DFT-HSE06 gives the N–Lu complex (NO–LuHf) in monoclinic HfO2 (space group No. 14) (remark: the host may rearrange around Lu_Hf–N_O(+4); N_O(+5) may not be converged) a complex binding energy ((Lu_{Hf}-N_{O})^4+ from Lu_{Hf}^- + N_{O}^5+, positive = bound) of 1.33 eV.